formula  space group  system  method  refractive index n at 589 nm (below the direct band gap)  refractive-index anisotropy Δn at 589 nm (when below the direct energy gap)
KLaBe4N4  P4/nbm  gap: HSE06, wavelength: 589, thickness: 500  r2SCAN with independent particles and HSE06's gap, at 589 nm  2.18  0.011
BaBr4Zn  I41/a, no. 88  gap: HSE06, wavelength: 589, thickness: 500  r2SCAN with independent particles and HSE06's gap, at 589 nm  1.88  0.013
Ba2IrTaO6  Fm-3m  gap: HSE06, wavelength: 589, thickness: 500  r2SCAN with independent particles and HSE06's gap, at 589 nm  2.36  0.000
ilmenite NaBiO3  R-3  gap: HSE06, wavelength: 589, thickness: 500  r2SCAN with independent particles and HSE06's gap, at 589 nm  2.12  0.109